Simulation summary

Crystal & Space group & System & Theory & Remark & Result \\
\hline
rock-salt indium nitride & - & - & LDA & doubtful & electronic DOS in a window of about ±0.2 eV centered on the Fermi energy 0.026 states/eV per atom \\
BaSnNb₂O₆ & No. 123 & under an applied pressure of 10 GPa & TPSS & - & electronic DOS in a window of about ±0.2 eV centered on the Fermi energy 0.293 states/eV per atom \\
CdGa₂SnO₆ & No. 187 & constrained to the CdIn₂SnO₆ lattice & r2SCAN & - & electronic DOS in a window of about ±0.2 eV centered on the Fermi energy 0.085 states/eV per atom \\
AsGaAl₂N₄ & No. 111 & - & PBEsol & - & electronic DOS in a window of about ±0.2 eV centered on the Fermi energy 0.188 states/eV per atom \\
TaWTe₄ & - & two-dimensional crystal, isotropic in-plane strain of +1.5% & WC & - & electronic DOS in a window of about ±0.2 eV centered on the Fermi energy 0.660 states/eV per atom \\
B2 NiGa & Pm-3m & - & SCAN & - & electronic DOS in a window of about ±0.2 eV centered on the Fermi energy 0.415 states/eV per atom; average Fermi velocity 7.107 10⁵ m/s \\
CdI2-type platinum diselenide & - & +1% axial strain in the [0001] direction & PBE+D3(BJ) & - & electronic DOS in a window of about ±0.2 eV centered on the Fermi energy 0.239 states/eV per atom; average Fermi velocity 4.629 10⁵ m/s; strain energy per atom 0.227 meV atom⁻¹; tension-positive uniaxial stress 0.444 GPa \\
HgSiSb₂ & No. 160 & under an applied pressure of 4.5 GPa & r2SCAN & - & electronic DOS in a window of about ±0.2 eV centered on the Fermi energy 0.349 states/eV per atom \\
ZrHf₂NbN₄ & No. 65 & -2.4% axial strain in the [010] direction & PBEsol & - & electronic DOS in a window of about ±0.2 eV centered on the Fermi energy 0.359 states/eV per atom; strain energy per atom 13.86 meV atom⁻¹; tension-positive uniaxial stress -16.89 GPa \\
TaNbC & No. 156 & - & PBEsol & - & electronic DOS in a window of about ±0.2 eV centered on the Fermi energy 0.304 states/eV per atom; average Fermi velocity 3.455 10⁵ m/s; ħω_p (directional average) 3.006 eV; free-carrier plasma energy in the ab plane 2.911 eV; ⟨ρλ⟩ (orientational average) 26.86 10⁻¹⁶ Ω m²; product of resistivity and electron mean free path in the ab plane 28.30 10⁻¹⁶ Ω m² \\
SrPbRu₂O₆ & No. 121 & (100)-plane biaxial strain: +0.8% & PBE & - & electronic DOS in a window of about ±0.2 eV centered on the Fermi energy 0.481 states/eV per atom; spin polarisation near the Fermi level -34.08 %; maximum atom-resolved spin moment 1.256 μ_B; strain energy per atom 1.060 meV atom⁻¹; average in-plane stress (tensile positive) 2.002 GPa \\
PbSnGeTe₄ & - & two-dimensional crystal, isotropic in-plane strain of +1.6% & PW91 & - & electronic DOS in a window of about ±0.2 eV centered on the Fermi energy 0.515 states/eV per atom \\
ZrTi3Si2Ge2 & Pm & -1.6% biaxial strain in the (010) plane & LDA & - & electronic DOS in a window of about ±0.2 eV centered on the Fermi energy 0.419 states/eV per atom \\
yttrium monochloride & - & two-dimensional crystal, isotropic in-plane strain of -1.2% & PBEsol+SOC & - & electronic DOS in a window of about ±0.2 eV centered on the Fermi energy 1.448 states/eV per atom \\
VReSTe3 & P3m1 & - & PBE+D3(BJ) & - & electronic DOS in a window of about ±0.2 eV centered on the Fermi energy 0.846 states/eV per atom \\
VW3 & Cmmm & +1% biaxial strain in the (001) plane & WC & - & electronic DOS in a window of about ±0.2 eV centered on the Fermi energy 0.482 states/eV per atom \\